First-principles data

[HSE06-D3(BJ)//r2SCAN+rVV10] stepped Si(001)-2x1:H surface, SB steps, no rebonding at the edge, reaction SiCl2(g) + H* → SiHCl2* (insertion in a surface bond) at a surface Si atom at a step's edge, 4.73 nm² cell (remark: not checked against measurements): activation barrier (from the adsorbed state) = 0.52 eV, transition-state energy (relative to the separated reactants) = -0.16 eV, reverse barrier = 1.75 eV, overall barrier (largest rise from any state to a later one) = 0.52 eV